When anatase TiO2 with 1 Pb for Ti and 1 O vacancy in 16 formula units (lowest arrangement found, stress-free, space group Pm, the ideal anatase cell's axes a ≤ b) is calculated with PBEsol (remark: not checked against measurements; includes local shifts around the defects), the mean polar displacement of Ti along a is 0.025 Å, the mean polar displacement of Ti along b is 0.000 Å and the mean polar displacement of Ti along c is 0.030 Å.

We ran r²SCAN+rVV10 on rutile-type TiO2 with 4 substitutional Al on the Ti sublattice and 2 vacancies on the O sublattice per 12-formula-unit cell (one quasi-random cell, stress-free, space group Pm, the ideal rutile cell's axes a ≤ b) (remark: not checked against measurements; undoped rutile TiO2 comes out much too soft; includes local shifts around the defects) and found that its mean polar displacement of Ti along a is 0.020 Å, its mean polar displacement of Ti along b is 0.020 Å, its mean polar displacement of Ti along c is 0.043 Å and its ionic polarization from formal charges is 4.4 μC/cm².

We ran r²SCAN+rVV10 on rutile TiO2 with 1 Ba for Ti and 2 F for O in 8 formula units (lowest arrangement found, stress-free, space group Imm2, the ideal rutile cell's axes a ≤ b) (remark: not checked against measurements; the rutile cell is partly reconstructed; undoped rutile TiO2 comes out much too soft; includes local shifts around the defects) and found that its mean polar displacement of Ti along a is 0.014 Å, its mean polar displacement of Ti along b is 0.014 Å, its mean polar displacement of Ti along c is 0.000 Å and its ionic polarization from formal charges is 7.9 μC/cm².

We ran PBEsol on rutile TiO2 with 2 Al for Ti and 1 O vacancy in 8 formula units (lowest arrangement found, (110) film clamped to the lattice of RuO2, space group Cm, the ideal rutile cell's axes a ≤ b) (remark: not checked against measurements; undoped rutile TiO2 comes out much too soft; includes local shifts around the defects) and found that its mean polar displacement of Ti along a is 0.041 Å, its mean polar displacement of Ti along b is 0.041 Å and its mean polar displacement of Ti along c is 0.107 Å.

We ran r²SCAN+rVV10 on rutile TiO2 with 1 Sr for Ti and 2 F for O in 16 formula units (lowest arrangement found, stress-free, space group P1, the ideal rutile cell's axes a ≤ b) (remark: not checked against measurements; the rutile cell can't hold a distortion that may lower it; undoped rutile TiO2 comes out much too soft; includes local shifts around the defects) and found that its mean polar displacement of Ti along a is 0.013 Å, its mean polar displacement of Ti along b is 0.029 Å, its mean polar displacement of Ti along c is 0.007 Å and its ionic polarization from formal charges is 6.4 μC/cm².

When gallium- and tantalum-doped TiO2 anatase (3 Ga and 3 Ta in place of titanium in 8 formula units) (P1, one SQS, σij = 0, ideal anatase frame with a ≤ b) is calculated with r²SCAN+rVV10 (remark: not checked against measurements; includes local shifts around the defects), the mean polar displacement of Ti along a is 0.042 Å, the mean polar displacement of Ti along b is 0.068 Å, the mean polar displacement of Ti along c is 0.055 Å and the ionic polarization from formal charges is 8.1 μC/cm².

When a perovskite (SrTiO3)_4 cell with 1 O missing and In occupying 2 of the Ti positions (most stable configuration found, fully relaxed, monoclinic Cm, pseudocubic a ≤ b ≤ c) is calculated with PBEsol (remark: not checked against measurements; omits the quantum motion that keeps real SrTiO3 non-polar; includes local shifts around the defects), the mean polar displacement of Ti along a is 0.000 Å, the mean polar displacement of Ti along b is 0.125 Å, the mean polar displacement of Ti along c is 0.221 Å and the ionic polarization from formal charges is 26.1 μC/cm².

We ran r²SCAN+rVV10 on perovskite SrTiO3 with 3 Sn for Ti in 8 formula units (one quasi-random cell, stress-free, space group P1, pseudocubic axes a ≤ b ≤ c) (remark: not checked against measurements; functionals disagree on how polar it is; omits the quantum motion that keeps real SrTiO3 non-polar; includes local shifts around the defects) and found that its mean polar displacement of Ti along a is 0.041 Å, its mean polar displacement of Ti along b is 0.040 Å and its mean polar displacement of Ti along c is 0.033 Å.

We ran LDA on rutile-phase TiO2 containing 1 Mg in place of Ti and 1 vacant O site per 8 formula units (most stable configuration found, (110)-oriented film coherently strained on IrO2, P1 symmetry, ideal rutile axes with a ≤ b) (remark: not checked against measurements; functionals disagree on whether it's polar; for one orientation of the dopants; undoped rutile TiO2 comes out much too soft; includes local shifts around the defects) and found that its mean polar displacement of Ti along a is 0.000 Å, its mean polar displacement of Ti along b is 0.015 Å and its mean polar displacement of Ti along c is 0.182 Å.

When a perovskite (SrTiO3)_8 cell with 1 O missing and In occupying 2 of the Ti positions (stress-free P1 cell, most stable ordering found, pseudocubic frame with a ≤ b ≤ c) is calculated with PBEsol (remark: not checked against measurements; omits the quantum motion that keeps real SrTiO3 non-polar; includes local shifts around the defects), the mean polar displacement of Ti along a is 0.030 Å, the mean polar displacement of Ti along b is 0.035 Å and the mean polar displacement of Ti along c is 0.088 Å.

We ran r²SCAN+rVV10 on perovskite SrTiO3 with 2 Zr for Ti in 8 formula units (one quasi-random cell, stress-free, space group Cc, pseudocubic axes a ≤ b ≤ c) (remark: not checked against measurements; omits the quantum motion that keeps real SrTiO3 non-polar; includes local shifts around the defects) and found that its mean polar displacement of Ti along a is 0.032 Å, its mean polar displacement of Ti along b is 0.032 Å and its mean polar displacement of Ti along c is 0.124 Å.

When a perovskite (CaTiO3)_8 cell with 1 Ca missing and Nb occupying 2 of the Ti positions (stress-free P1 cell, most stable ordering found, pseudocubic frame with a ≤ b ≤ c) is calculated with PBEsol (remark: not checked against measurements; includes local shifts around the defects), the mean polar displacement of Ti along a is 0.013 Å, the mean polar displacement of Ti along b is 0.058 Å and the mean polar displacement of Ti along c is 0.094 Å.

When perovskite SrTiO3 with 4 La for Sr and 4 Ga for Ti in 8 formula units (one quasi-random cell, stress-free, space group P1, pseudocubic axes a ≤ b ≤ c) is calculated with PBEsol (remark: not checked against measurements; omits the quantum motion that keeps real SrTiO3 non-polar; includes local shifts around the defects), the mean polar displacement of Ti along a is 0.011 Å, the mean polar displacement of Ti along b is 0.009 Å and the mean polar displacement of Ti along c is 0.018 Å.

When rutile-phase TiO2 containing 2 La in place of Ti and 1 vacant O site per 8 formula units (most energetically favorable configuration examined, (101) film epitaxially constrained to the SnO2 lattice, symmetry P1, ideal rutile parent-cell axes) is calculated with r²SCAN+rVV10 (remark: not checked against measurements; the rutile cell is probably only metastable; the rutile cell is partly reconstructed; for one orientation of the dopants; undoped rutile TiO2 comes out much too soft; includes local shifts around the defects), the mean polar displacement of Ti along a is 0.009 Å, the mean polar displacement of Ti along b is 0.010 Å, the mean polar displacement of Ti along c is 0.068 Å and the ionic polarization from formal charges is 11.8 μC/cm².

We ran PBEsol on anatase TiO2 with 2 Sc for Ti and 1 O vacancy in 8 formula units (lowest arrangement found, stress-free, space group P1, the ideal anatase cell's axes a ≤ b) (remark: not checked against measurements; the anatase cell is probably only metastable; the anatase cell is partly reconstructed; an anion lies between two sites, so this means little; includes local shifts around the defects) and found that its mean polar displacement of Ti along a is 0.043 Å, its mean polar displacement of Ti along b is 0.012 Å, its mean polar displacement of Ti along c is 0.049 Å and its ionic polarization from formal charges is 7.7 μC/cm².

When a perovskite SrTiO3/BaTiO3 (110) superlattice (1 and 1 cation planes in turn, stress-free, space group Pm, pseudocubic axes a ≤ b) is calculated with r²SCAN+rVV10 (remark: not checked against measurements; omits the quantum motion that keeps real SrTiO3 non-polar), the mean polar displacement of Ti along a is 0.089 Å, the mean polar displacement of Ti along b is 0.089 Å and the mean polar displacement of Ti along c is 0.039 Å.

When the perovskite polymorph of PbTiO3 (P4mm phase, (001) film, biaxial strain of -1%, a ≤ b in pseudocubic notation) is calculated with r²SCAN+rVV10 (remark: not checked against measurements; functionals give different space groups), the mean polar displacement of Ti along a is 0.000 Å, the mean polar displacement of Ti along b is 0.000 Å and the mean polar displacement of Ti along c is 0.274 Å.

When anatase TiO2 with 2 Ga for Ti and 2 Cl for O in 8 formula units (lowest arrangement found, stress-free, space group P21, the ideal anatase cell's axes a ≤ b) is calculated with r²SCAN+rVV10 (remark: not checked against measurements; the anatase cell is probably only metastable; includes local shifts around the defects), the mean polar displacement of Ti along a is 0.002 Å, the mean polar displacement of Ti along b is 0.002 Å, the mean polar displacement of Ti along c is 0.000 Å and the ionic polarization from formal charges is 7.3 μC/cm².

We ran PBEsol on a perovskite (CaTiO3)_8 cell with 1 O missing and Sc occupying 2 of the Ti positions (stress-free P1 cell, most stable ordering found, pseudocubic frame with a ≤ b ≤ c) (remark: not checked against measurements; includes local shifts around the defects) and found that its mean polar displacement of Ti along a is 0.052 Å, its mean polar displacement of Ti along b is 0.028 Å and its mean polar displacement of Ti along c is 0.060 Å.

We ran r²SCAN+rVV10 on perovskite SrTiO3 with 1 Ga for Ti and 1 Ta for Ti in 4 formula units (lowest arrangement found, stress-free, space group P4, pseudocubic axes a ≤ b ≤ c) (remark: not checked against measurements; functionals disagree on whether it's polar; omits the quantum motion that keeps real SrTiO3 non-polar; includes local shifts around the defects) and found that its mean polar displacement of Ti along a is 0.000 Å, its mean polar displacement of Ti along b is 0.000 Å and its mean polar displacement of Ti along c is 0.056 Å.

We ran PBEsol on In-substituted anatase TiO2 with 2 In on the Ti sublattice and 1 vacancy on the O sublattice per 24 f.u. (Pmm2 symmetry, lowest in energy of the configurations tested, relaxed at zero stress, axes as in ideal anatase (a ≤ b)) (remark: not checked against measurements; includes local shifts around the defects) and found that its mean polar displacement of Ti along a is 0.000 Å, its mean polar displacement of Ti along b is 0.000 Å and its mean polar displacement of Ti along c is 0.009 Å.

We ran LDA on anatase TiO2 with 2 Sc for Ti and 1 O vacancy in 24 formula units (lowest arrangement found, stress-free, space group Pmm2, the ideal anatase cell's axes a ≤ b) (remark: not checked against measurements; includes local shifts around the defects) and found that its mean polar displacement of Ti along a is 0.000 Å, its mean polar displacement of Ti along b is 0.000 Å, its mean polar displacement of Ti along c is 0.007 Å and its ionic polarization from formal charges is 1.1 μC/cm².

We ran LDA on the perovskite polymorph of CaTiO3 ((001) film clamped to the lattice of SrRuO3, space group Pmn21, pseudocubic axes a ≤ b) (remark: not checked against measurements) and found that its mean polar displacement of Ti along a is 0.095 Å, its mean polar displacement of Ti along b is 0.095 Å and its mean polar displacement of Ti along c is 0.000 Å.

We ran r²SCAN+rVV10 on perovskite BaTiO3 ((001) film clamped to the lattice of SrRuO3, space group P4mm, pseudocubic axes a ≤ b) (remark: not checked against measurements) and found that its mean polar displacement of Ti along a is 0.000 Å, its mean polar displacement of Ti along b is 0.000 Å and its mean polar displacement of Ti along c is 0.209 Å.